Calculated properties

RbAuBr3 in C2/m, holes
functional: HSE06 + spin-orbit coupling
Seebeck coefficient S at T = 600 K and doping concentration 1e+18 cm⁻³: 581 uV/K
Seebeck coefficient S at T = 600 K and doping concentration 1e+19 cm⁻³: 388 uV/K
Seebeck coefficient S at T = 600 K and doping concentration 1e+20 cm⁻³: 207 uV/K
Seebeck coefficient S at T = 600 K and doping concentration 1e+21 cm⁻³: 65 uV/K

CaTiSi$_{2}$O$_{7}$ in C2, monoclinic, holes
functional: HSE06 + spin-orbit coupling
Seebeck coefficient S at T = 600 K and doping concentration 1e+18 cm⁻³: 766 uV/K
Seebeck coefficient S at T = 600 K and doping concentration 1e+19 cm⁻³: 568 uV/K
Seebeck coefficient S at T = 600 K and doping concentration 1e+20 cm⁻³: 371 uV/K
Seebeck coefficient S at T = 600 K and doping concentration 1e+21 cm⁻³: 184 uV/K

KBe$_{2}$B$_{3}$O$_{7}$ in C2/c, monoclinic, mobile electrons
functional: r2SCAN + spin-orbit coupling
Seebeck coefficient S at T = 600 K and doping concentration 1e+18 cm⁻³: -514 uV/K
Seebeck coefficient S at T = 600 K and doping concentration 1e+19 cm⁻³: -317 uV/K
Seebeck coefficient S at T = 600 K and doping concentration 1e+20 cm⁻³: -139 uV/K

BaMgH$_{4}$ (barium magnesium hydride) in Cmcm, orthorhombic, holes
functional: r2SCAN + spin-orbit coupling
Seebeck coefficient S at T = 600 K and doping concentration 1e+18 cm⁻³: 519 uV/K
Seebeck coefficient S at T = 600 K and doping concentration 1e+19 cm⁻³: 323 uV/K
Seebeck coefficient S at T = 600 K and doping concentration 1e+20 cm⁻³: 145 uV/K
Seebeck coefficient S at T = 600 K and doping concentration 1e+21 cm⁻³: 45 uV/K

Cs3(B12H12)Cl in R-3m, holes
functional: HSE06 + spin-orbit coupling
Seebeck coefficient S at T = 600 K and doping concentration 1e+18 cm⁻³: 809 uV/K
Seebeck coefficient S at T = 600 K and doping concentration 1e+19 cm⁻³: 610 uV/K
Seebeck coefficient S at T = 600 K and doping concentration 1e+20 cm⁻³: 412 uV/K
Seebeck coefficient S at T = 600 K and doping concentration 1e+21 cm⁻³: 211 uV/K

Ba(N$_{3}$)Cl in P2$_{1}$/m, monoclinic, mobile electrons
functional: r2SCAN + spin-orbit coupling
Seebeck coefficient S at T = 600 K and doping concentration 1e+18 cm⁻³: -599 uV/K
Seebeck coefficient S at T = 600 K and doping concentration 1e+19 cm⁻³: -402 uV/K
Seebeck coefficient S at T = 600 K and doping concentration 1e+20 cm⁻³: -211 uV/K
Seebeck coefficient S at T = 600 K and doping concentration 1e+21 cm⁻³: -59 uV/K

KLiSi2O5 in P21, holes
functional: HSE06 + spin-orbit coupling
remark: The holes are so heavy that they may hop rather than move in bands, which the calculation assumes
Seebeck coefficient S at T = 600 K and doping concentration 1e+18 cm⁻³: 843 uV/K
Seebeck coefficient S at T = 600 K and doping concentration 1e+19 cm⁻³: 644 uV/K
Seebeck coefficient S at T = 600 K and doping concentration 1e+20 cm⁻³: 446 uV/K
Seebeck coefficient S at T = 600 K and doping concentration 1e+21 cm⁻³: 245 uV/K

Ag2GeTe3 in Cc, holes
functional: r2SCAN + spin-orbit coupling
remark: The undoped crystal's own electrons and holes change the coefficient by 10 μV/K or more up to 10¹⁹ per cm³ at 300 K, up to 10¹⁹ at 600 K and up to 10²⁰ at 900 K, and the second set's often at heavier doping and lower temperature too. Those values, of which some even have their sign reversed, hang on the gap, and on giving electrons and holes the same relaxation time. r2SCAN usually makes a gap too narrow. HSE06 gives these bands a gap of 0.27 eV
Seebeck coefficient S at T = 600 K and doping concentration 1e+18 cm⁻³: -37 uV/K
Seebeck coefficient S at T = 600 K and doping concentration 1e+19 cm⁻³: 84 uV/K
Seebeck coefficient S at T = 600 K and doping concentration 1e+20 cm⁻³: 180 uV/K
Seebeck coefficient S at T = 600 K and doping concentration 1e+21 cm⁻³: 67 uV/K

YBiO$_{4}$ (yttrium bismuth oxide) in C2/c, monoclinic, mobile electrons
functional: r2SCAN + spin-orbit coupling
Seebeck coefficient S at T = 600 K and doping concentration 1e+18 cm⁻³: -462 uV/K
Seebeck coefficient S at T = 600 K and doping concentration 1e+19 cm⁻³: -268 uV/K
Seebeck coefficient S at T = 600 K and doping concentration 1e+20 cm⁻³: -106 uV/K

Th$_{3}$P$_{4}$ (thorium(IV) phosphide) in I$\bar{4}$3d, cubic, mobile electrons
functional: r2SCAN + spin-orbit coupling
remark: The undoped crystal's own electrons and holes change the coefficient by 10 μV/K or more up to 10¹⁹ per cm³ at 600 K and up to 10¹⁹ at 900 K, and the second set's often at heavier doping and lower temperature too. Those values hang on the gap, and on giving electrons and holes the same relaxation time. r2SCAN usually makes a gap too narrow. HSE06 gives these bands a gap of 0.55 eV
Seebeck coefficient S at T = 600 K and doping concentration 1e+18 cm⁻³: -211 uV/K
Seebeck coefficient S at T = 600 K and doping concentration 1e+19 cm⁻³: -299 uV/K
Seebeck coefficient S at T = 600 K and doping concentration 1e+20 cm⁻³: -139 uV/K
Seebeck coefficient S at T = 600 K and doping concentration 1e+21 cm⁻³: -61 uV/K

orthorhombic lithium magnesium nitride, mobile electrons
functional: r2SCAN + spin-orbit coupling
Seebeck coefficient S at T = 600 K and doping concentration 1e+18 cm⁻³: -574 uV/K
Seebeck coefficient S at T = 600 K and doping concentration 1e+19 cm⁻³: -377 uV/K
Seebeck coefficient S at T = 600 K and doping concentration 1e+20 cm⁻³: -191 uV/K
Seebeck coefficient S at T = 600 K and doping concentration 1e+21 cm⁻³: -59 uV/K

K$_{3}$Ag$_{3}$As$_{2}$ (potassium silver arsenide) in R$\bar{3}$m, rhombohedral, mobile electrons
functional: r2SCAN + spin-orbit coupling
Seebeck coefficient S at T = 600 K and doping concentration 1e+18 cm⁻³: -501 uV/K
Seebeck coefficient S at T = 600 K and doping concentration 1e+19 cm⁻³: -308 uV/K
Seebeck coefficient S at T = 600 K and doping concentration 1e+20 cm⁻³: -159 uV/K
Seebeck coefficient S at T = 600 K and doping concentration 1e+21 cm⁻³: -73 uV/K

SrLa$_{2}$Ta$_{2}$N$_{6}$ (strontium lanthanum tantalum nitride) in I4/mmm, tetragonal, holes
functional: r2SCAN + spin-orbit coupling
remark: The undoped crystal's own electrons and holes change the coefficient by 10 μV/K or more up to 10¹⁹ per cm³ at 600 K and up to 10²⁰ at 900 K, and the second set's often at heavier doping and lower temperature too. Those values, of which some even have their sign reversed, hang on the gap, and on giving electrons and holes the same relaxation time. r2SCAN usually makes a gap too narrow. HSE06 gives these bands a gap of 0.85 eV
Seebeck coefficient S at T = 600 K and doping concentration 1e+18 cm⁻³: -110 uV/K
Seebeck coefficient S at T = 600 K and doping concentration 1e+19 cm⁻³: 247 uV/K
Seebeck coefficient S at T = 600 K and doping concentration 1e+20 cm⁻³: 220 uV/K
Seebeck coefficient S at T = 600 K and doping concentration 1e+21 cm⁻³: 73 uV/K

Ag$_{3}$(NO$_{3}$)$_{2}$(N$_{3}$) in Cmc2$_{1}$, orthorhombic, mobile electrons
functional: HSE06 + spin-orbit coupling
Seebeck coefficient S at T = 600 K and doping concentration 1e+18 cm⁻³: -737 uV/K
Seebeck coefficient S at T = 600 K and doping concentration 1e+19 cm⁻³: -539 uV/K
Seebeck coefficient S at T = 600 K and doping concentration 1e+20 cm⁻³: -340 uV/K
Seebeck coefficient S at T = 600 K and doping concentration 1e+21 cm⁻³: -141 uV/K

AuAlTe$_{2}$ (gold aluminum telluride) in Pccm, orthorhombic, mobile electrons
functional: HSE06 + spin-orbit coupling
Seebeck coefficient S at T = 600 K and doping concentration 1e+18 cm⁻³: -445 uV/K
Seebeck coefficient S at T = 600 K and doping concentration 1e+19 cm⁻³: -252 uV/K
Seebeck coefficient S at T = 600 K and doping concentration 1e+20 cm⁻³: -98 uV/K

Al$_{2}$SnS$_{4}$ (aluminum tin sulfide) in Cccm, orthorhombic, mobile electrons
functional: r2SCAN + spin-orbit coupling
Seebeck coefficient S at T = 600 K and doping concentration 1e+18 cm⁻³: -603 uV/K
Seebeck coefficient S at T = 600 K and doping concentration 1e+19 cm⁻³: -405 uV/K
Seebeck coefficient S at T = 600 K and doping concentration 1e+20 cm⁻³: -219 uV/K
Seebeck coefficient S at T = 600 K and doping concentration 1e+21 cm⁻³: -103 uV/K